First-principles data

We ran r2SCAN+U+rVV10 on Mn3CoO8 (R-3m) and found that its layer net moment is 10 μB per formula unit, its layer thickness between outermost nuclei is 1.90 Å, its layer strain when freed is -0.2 %, its layer spacing in the crystal is 4.40 Å and its shortest contact between layers is 3.00 Å.

We ran r²SCAN on a (01-12) slab of gallium trifluoride (R-3c) (a half-occupied layer of F termination above F and Ga) and found that its filled surface states above valence top is 1.96 eV and its tensile surface stress averaged over directions is 0.3 N/m.

When a dilute Cu solute in hexagonal WC (P-6m2) is calculated with r²SCAN (remark: it replaces W), the heat of solution at saturation is 4.23 eV and the change of volume is -0.9 Å³ per solute atom.

We ran r2SCAN with HSE06 band edges on a substitutional lithium impurity at the zinc site (LiZn) in ZnBa2Ge2O7 (P-42_1m) and found that its emission width at 300 K (electron capture at charge 0) is 0.73 eV.

When Dy on In's site in InGa3O6 (P-1) (in the growth that favours it most) is calculated with r2SCAN with HSE06 band edges, the formation energy with Fermi level at valence band top (charge +1) is 0.09 eV and the formation energy with Fermi level at valence band top (charge 0) is 0.85 eV.

When molybdenum diselenide (R3m) is calculated with r2SCAN+rVV10, the layer strain when freed is 0.0 %, the layer spacing in the crystal is 6.53 Å and the shortest contact between layers is 3.75 Å.

We ran r2SCAN+rVV10 on vanadia (P2_1/c) and found that its energy above hull is 39 meV/atom, its cohesive energy is 5.91 eV/atom and its density is 3.54 g/cm³. In experiments on V2O5 (Pmmn), the cohesive energy is 5.56 eV per atom. In experiments on V2O5 (rhombic, Pmmn), the density is 3.357 g/cm³ (291 K).

When the gallium-scandium pair (GaZr–ScZr) in monoclinic zirconium oxide (P2_1/c) is calculated with HSE06, the binding energy (positive if they attract) (Fermi level at mid-gap) is -0.09 eV and the binding energy (positive if they attract) (Fermi level at the conduction band's bottom) is -0.09 eV.

We ran r²SCAN on a (10-11) slab of Tl13Na3K8 (R-3m) (a half-occupied layer of Na termination above 2 K) and found that its surface energy is 0.3 J/m2.

We ran r²SCAN on a (0 0 1) slab of CuSrBaO3 (C2/m) (Ba termination above O) (remark: The ionisation energy lies outside the usual range, so it may be wrong) and found that its surface energy is 0.9 J/m2.

We ran HSE06 on B on N's site in wurtzite AlN (P63mc) and found that its emission width at 300 K (hole capture at charge -1) is 0.60 eV.

When In on Si's site next to interstitial Li in diamond cubic Si (Fd-3m) is calculated with HSE06, the binding energy (positive if they attract) (In_Si(-1) + Li_i(+1) → In_Si–Li_i(0)) is 0.56 eV.

We ran r2SCAN with HSE06 band edges on the oxygen vacancy (VO) in TaRhSr2O6 (I4/m) (Wyck. 8h, x/a = 0.22, y/b = 0.29, z/c = 0) (remark: further charges may be stable) and found that its unpaired electrons (charge +2) is 0.00, its unpaired electrons (charge +1) is 1 and its unpaired electrons (charge 0) is 0.00.

When the (11-20) surface of Zn2In2O5 (R3m) (ending in Zn2In2O5 over Zn2In2O5, from the bulk band edges) is calculated with r²SCAN, the electron affinity is 4.7 eV.

We ran r2SCAN with HSE06 band edges on Ba vacancy in BaPd(PO4)2 (C2/m) (in equilibrium with the phases into which the crystal would decompose) and found that its formation energy with Fermi level at valence band top (charge +1) is 3.81 eV and its formation energy with Fermi level at valence band top (charge -2) is 4.82 eV.

We ran r²SCAN on a (3 1 1) slab of SnHfBa2O6 (Fm-3m) (a half-occupied layer of Sn termination above BaO3) and found that its filled surface states above valence top is 0.56 eV, its empty surface states below conduction bottom is 0.43 eV and its tensile surface stress averaged over directions is 0.2 N/m.

When a (0 1 1) slab of AgYSrTe3 (Cmcm) (Ag termination above Te) is calculated with r2SCAN+rVV10, the filled surface states above valence top is 0.31 eV and the tensile surface stress averaged over directions is 0.7 N/m.

We ran HSE06 on a native tin interstitial (Sn_i) in Sn2Ba3O7 (I4/mmm) (remark: further charges may be stable) and found that its transition level above valence band (+4/+2) is 2.14 eV, its transition level below conduction band (+4/+2) is 1.40 eV, its transition level above valence band (+2/+1) is 3.47 eV, its transition level below conduction band (+2/+1) is 0.07 eV, its transition level above valence band (+1/0) is 3.52 eV and its transition level below conduction band (+1/0) is 0.02 eV.

We ran r²SCAN on a (10-10) slab of Nb3NiS6 (P6_322) (Nb2S4 termination above NiNb2S4 and, on the other side, NiNb2S4 termination above NiNb2S4) and found that its mean surface energy is 1.41 J/m² and its mean tensile surface stress averaged over directions is 0.1 N/m.

We ran r²SCAN on a (0 1 0) slab of Ni3Hf2Si4 (Cmce) (Ni termination above Si) and found that its work function is 4.5 eV.

When Sr on Sn's site in tetragonal SrSnO3 (I4/mcm) (in the growth that favours it most) is calculated with r2SCAN with HSE06 band edges (remark: further charges may be stable), the formation energy with Fermi level in mid gap is 3.70 eV.

When a (1 0 1) slab of BaF4 (P2_1/m) (0.5 F (out of 2 F) termination above 1.5 F (out of 2 F) and Ba) is calculated with r²SCAN, the surface energy is 0.4 J/m2.

We ran r2SCAN with HSE06 band edges on a native magnesium interstitial (Mg_i) in ilmenite magnesium metatitanate (remark: further charges may be stable) and found that its transition level above valence band (+2/0) is 4.24 eV and its transition level below conduction band (+2/0) is 1.07 eV.

We ran r²SCAN on the iron-lithium pair (Fe_Ga–Li_i) in hexagonal gallium(III) nitride and found that its transition level above valence band (+1/0) is 1.75 eV.

We ran r²SCAN on a (0 0 1) slab of Al4Gd4O11 (Pm) (2 O termination above Gd and Al2O, from the bulk band edges) and found that its electron affinity is 2.6 eV.

We ran r²SCAN on a (10-10) slab of Hg3Li (P6_3/mmc) (LiHg termination above 2 Hg) and found that its work function is 3.8 eV.

We ran r²SCAN on a (0 0 1) slab of SnAgMg2 (P4/mmm) (a half-occupied layer of Sn termination above Mg) and found that its surface energy is 0.5 J/m2.

We ran r2SCAN+rVV10 with HSE06 band edges on a substitutional praseodymium impurity at the magnesium site (PrMg) in magnesium telluride (F-43m) (remark: further charges may be stable) and found that its unpaired electrons outside 4f shells (charge +1) is 0.00 and its unpaired electrons outside 4f shells (charge 0) is 1.

We ran r²SCAN on the fluorine-titanium pair (FC–TiSi) in 4H-silicon carbide and found that its lowest energy found relative to the nearest pair (charge +3, 3.61 Å apart) is 0.68 eV.

When a statistically disordered mixed crystal of Cu3V0.5As1.5O8 (P-1) is calculated with r²SCAN, the volume is 12 Å³/atom.

When a (0 1 0) slab of wurtzite-stannite MgCu2SiSe4 (2 Se termination above 2 Cu, from the bulk band edges) is calculated with r²SCAN, the electron affinity is 3.7 eV.

We ran r²SCAN on a (0001) slab of In4Au6Sr (P-6) (Au3In3 termination above SrAu3In) and found that its work function is 4.4 eV.